Calculated properties

crystal	case	functional	remark	log10(r_net / s⁻¹) per site at 150 °C, competing reactions neglected	log10(r_net / s⁻¹) per site at 250 °C, competing reactions neglected	log10(r_net / s⁻¹) per site at 350 °C, competing reactions neglected
methylated amorphous SiO2 as a model for SiOCH, with 2.8 Si–CH3 nm⁻² and 1.4 OH nm⁻²	reaction O-[C6H15Si]* + Ru(EtCp)2 → O-Ru(EtCp)* + [C6H15Si]EtCp (Ru(EtCp)2 = bis(ethylcyclopentadienyl)ruthenium) at a full inhibitor layer of butyl(dimethylamino)dimethylsilane (bound by SiMe2(nBu)(NMe2) + H* → SiC6H15* + C2H7N; 0.7 per nm²), 1.45 nm² cell, gas at 10 Pa	transition-state theory on r2SCAN+rVV10	not checked against measurements; a higher saddle may lie on the way; from a constrained structure, not a true saddle; one patch of a glass that a learned potential made; the slab may have a lower form; with estimated vibrations	-39.3	-31.2	-26.1